First-principles data

We ran r²SCAN with spin–orbit coupling on FePd5Au4 [P4/mmm] and found that its orbital moments (spins along c, Fe) is 0.059 μB and its orbital moments (spins along a, Fe) is 0.052 μB.